## O-vacancy defect near the interface between SiO₂ and Si(001), 0.0 Å into the Si from interface 1, total charge 0, reaction: Si-Si + HF → Si-F + H-Si
r2SCAN+rVV10 + transition-state theory with a kT/h prefactor results
remark: one path at one site in one model; an end point may not be fully relaxed; more than one step, with one saddle converged; the path dips below its start; the reactants have a lower arrangement; not checked against measurements
log10 of the forward rate constant (s⁻¹) from the ZPE-corrected barrier at 125 °C: -3.2
log10 of the forward rate constant (s⁻¹) from the ZPE-corrected barrier at 400 °C: 3.6